Formula & Symmetry & Functional & Volume [Å³ per atom] \\
\hline
HfTiNb$_2$Ge$_2$ & Fmm2 & DFT-PBEsol & 17.3 \\